## AtBr2I (Cmc2_1, no. 36)
r2SCAN+D4 results
atomic volume: 40.5 Å3/atom

## Ta4Al2CN (P-31m)
GGA-PBEsol results
atomic volume: 13.9 Å3/atom

## Cd2Ga2O5 (R3m, no. 160)
GGA-PBEsol results
atomic volume: 12.6 Å3/atom

## AgAu2Sn (P4/mmm, no. 123)
MACE-MPA-0 (machine-learned potential) results
atomic volume: 19.9 Å3/atom

## AuCu9Ni2 (P4/mmm, no. 123)
r²SCAN results
atomic volume: 11.9 Å3/atom

## Ge2Si7Sn3 (P3m1, no. 156), biaxially strained by +1% in the (11-20) plane
GGA-PBEsol results
atomic volume: 24.2 Å3/atom

## PtRu2Zr3 (P4/mmm, no. 123), biaxially strained by +1% in the (001) plane
r²SCAN results
atomic volume: 17.9 Å3/atom

## WCoSi (F-43m)
r²SCAN results
atomic volume: 14.0 Å3/atom

## In2O6PtSn (R3, no. 146)
SevenNet-l3i5 (machine-learned potential) results
atomic volume: 13.1 Å3/atom

## Al7As3Bi4 (R3m, no. 160)
r²SCAN results
atomic volume: 27.9 Å3/atom

## AgAlScSn (Pmmm, no. 47)
GGA-PBEsol results
atomic volume: 18.9 Å3/atom

## Hg5Se5TeZn (P3, no. 143), biaxially strained by +3% in the (0001) plane
PET-MAD-S 1.6 (machine-learned potential) results
atomic volume: 30.5 Å3/atom